Simulation summary

Crystal	Symmetry	Case	Functional	Remark	Mean electron effective mass [m_e]
Mg5STe3Se	Cm	-	r2SCAN meta-GGA	-	0.24
beta-As2Te3	R-3m	2D sheet, 2 layers	DFT-LDA	-	0.05
SrBi2HfS6	R3	-	r2SCAN meta-GGA	doubtful	0.82
Rb2CaCl2I2	I4/mmm	-	r2SCAN meta-GGA	-	0.35
Li2RaSnSe4	I-42m	-	MS-PBEl	-	0.52
Ir2SbAsS2	P2_1	-	TASK	doubtful	0.51
MgTaVO6	Cm	-	HSE06 hybrid DFT	doubtful	2.23
Lu2NbVO8	I-4m2	-	r2SCAN meta-GGA	-	1.51